r2SCAN-D4/SMD//B3LYP-D4 predicts that the Si–O bond-breaking step in the wet etching of SiO2 (modeled by the Si(OSiH3)(OH)2-OSiH3 cluster) by CH3COOH(aq) (with 3 extra explicit water molecules and 1 M etchant, via an associative route) (remark: this method missed its lab check) has an activation free energy at 25 °C (largest rise from the reactants or any earlier minimum) of 76.5 kJ mol⁻¹ and a log10 of the Eyring rate constant per bond (s⁻¹) at 25 °C and 1 M etchant of -0.6.
ωB97M-V/SMD//B3LYP-D4 gives aqueous-phase silicon–nitrogen bond cleavage by H3PO4 in hydrogen-rich nitride or polysilazane modeled as the SiH3–NHSiH3 cluster (microsolvated by 3 extra waters, 1 mol/L etchant, associative route, not the most favorable path found) (remark: this method missed its lab check; rough, as a constrained structure stands in for a saddle; ωB97M-V's Si-N barriers are far below those from measured etch rates) an activation free energy at 25 °C (largest rise from the reactants or any earlier minimum) of 65.5 kJ mol⁻¹.
ωB97M-V/C-PCM//B3LYP-D4 gives the aqueous SiF3-CH2SiH3 + HF2⁻ reaction (Si-C bond broken, SiC or SiCO cluster model) (with 3 extra explicit water molecules and 1 M etchant, via an associative route) (remark: this method missed its lab check) an activation free energy at 25 °C (largest rise from the reactants or any earlier minimum) of 112.0 kJ mol⁻¹ and a log10 of the Eyring rate constant per bond (s⁻¹) at 25 °C and 1 M etchant of -6.8.
r2SCAN-D4/SMD//B3LYP-D4 predicts that the aqueous cleavage of the Si-O bond of Si(SiH3)3-OH (a cluster model of silicon) by HF with H3O⁺ (3 further explicit waters, etchant at 1 mol/L, its parts already together, direct path with no adduct) (remark: this method missed its lab check) has an activation free energy at 25 °C (largest rise from the reactants or any earlier minimum) of 51.9 kJ mol⁻¹ and a log10 of the per-bond transition state theory rate in s⁻¹ at 25 °C with 1 M preformed etchant complex of 3.7.
r2SCAN-D4/SMD//B3LYP-D4 gives HF2⁻-mediated Si–Ge bond scission in the SiGe model cluster Si(GeH3)2(OH)-GeH3 in water (with 3 extra explicit water molecules and 1 M etchant, via an associative route) (remark: this method missed its lab check; ωB97M-V's barriers for Ge and SiGe are far above those from measured etch rates) an activation free energy at 25 °C (largest rise from the reactants or any earlier minimum) of 54.0 kJ mol⁻¹ and a log10 of the Eyring rate constant per bond (s⁻¹) at 25 °C and 1 M etchant of 3.3.
ωB97M-V/SMD//B3LYP-D4 gives the aqueous oxidation of the Si-H bond of SiH(SiH3)2-H (a cluster model of silicon) by ClO⁻ (3 further explicit waters, etchant at 1 mol/L, multistep oxidation) (remark: this method missed its lab check) an activation free energy at 25 °C (largest rise from the reactants or any earlier minimum) of 99.3 kJ mol⁻¹, a log10 of the Eyring rate constant per bond (s⁻¹) at 25 °C and 1 M etchant of -4.6 and a log_10 of the per-bond second-order Eyring rate constant (M⁻¹ s⁻¹) at 25 °C in the dilute limit of -4.6.
PBE0-D3(BJ)/SMD//B3LYP-D4 predicts that the aqueous cleavage of the Si-O bond of Si(CH2Cl)(OH)2-OSiH3 (a cluster model of a low-k film or a silane's monolayer) by HF with H3O⁺ (associative route in 1 M pre-associated etchant with 3 extra explicit solvent waters, an alternative to the lowest-lying route located) (remark: this method missed its lab check; the vibrations don't confirm a saddle) has an activation free energy at 25 °C (largest rise from the reactants or any earlier minimum) of 73.4 kJ mol⁻¹.
LC-ωPBE-D3(BJ)/SMD//B3LYP-D4 predicts that Si-N bond breaking by H2O, with assistance from H3PO4, in the water-solvated Si(OH)3-N(CH3)2 cluster model of SiCN (with 3 extra explicit water molecules and 1 M etchant, via an associative route) (remark: this method missed its lab check; ωB97M-V's Si-N barriers are far below those from measured etch rates) has a largest free energy barrier at 25 °C measured from the reactants or any preceding on- or off-pathway minimum of 36.4 kJ mol⁻¹ and a log10 of the Eyring rate constant per bond (s⁻¹) at 25 °C and 1 M etchant of 6.4.